DFT results

r2SCAN+rVV10 predicts that La,Ta-codoped polar orthorhombic ZrO2 (Pca2₁) with 6.25% La and 6.25% Ta on the cation sites ((001) film, 0% biaxial strain, Zr28La2Ta2O64 SQS cell, single domain, axis 1 = long axis, axis 3 ∥ P (fluorite reference)) (remark: not checked against measurements) has a piezoelectric constant d33,f of a clamped film (along its normal) of -5.48 pm/V.

LDA gives Mg/Ta co-substituted wurtzite AlN with cation-site fractions of 25% Mg and 12.5% Ta ((0001) film, -2% biaxial strain, one Al30Mg12Ta6N48 SQS, single-domain) (remark: the same calculation in r2SCAN+rVV10 missed its lab check) a piezoelectric constant d33,f of a clamped film (along its normal) of 6.21 pm/V.

PBEsol gives polar orthorhombic Hf0.5Zr0.5O2 (space group Pca2₁) ((011) film, +3% biaxial strain, Hf16Zr16O64 SQS cell, single domain, axis 1 = long axis, axis 3 ∥ P (fluorite reference)) (remark: not checked against measurements) a piezoelectric constant d33,f of a clamped film (along its normal) of -3.77 pm/V.

PBEsol gives ZrO2:Ba (Pca2₁, 3.12% cation-site substitution, 1.56% of O sites vacant for charge balance) ((111) film, +3% biaxial strain, Zr31BaO63 SQS cell, single domain, axis 1 = long axis, axis 3 ∥ P (fluorite reference)) (remark: not checked against measurements) a piezoelectric constant d33,f of a clamped film (along its normal) of 0.93 pm/V.

r2SCAN predicts that GaN (wurtzite, P6_3mc) ((0001) film, 0% biaxial strain, single-domain) (remark: not checked against measurements) has a piezoelectric constant d33,f of a clamped film (along its normal) of 1.82 pm/V.

r2SCAN gives Mg/Si co-substituted wurtzite AlN with cation-site fractions of 16.7% Mg and 16.7% Si ((0001) film, +2% biaxial strain, one Al32Mg8Si8N48 SQS, single-domain) (remark: the same calculation in r2SCAN+rVV10 missed its lab check) a piezoelectric constant d33,f of a clamped film (along its normal) of 6.11 pm/V.

r2SCAN gives wurtzite AlN with Mg on 8.33% of the cation sites and Hf on 8.33% of the cation sites ((0001) film at +3% biaxial strain, one quasi-random Al40Mg4Hf4N48 cell, single domain) (remark: the same calculation in r2SCAN+rVV10 missed its lab check) a piezoelectric constant d33,f of a clamped film (along its normal) of 12.34 pm/V.

LDA gives wurtzite AlN with In on 8.33% of the cation sites ((0001) film at -1% biaxial strain, one quasi-random Al44In4N48 cell, single domain) (remark: the same calculation in r2SCAN+rVV10 missed its lab check) a piezoelectric constant d33,f of a clamped film (along its normal) of 3.52 pm/V.